First-principles data

- Hf3Se4STe, nanosheet: PBE computed E_g 0.48 eV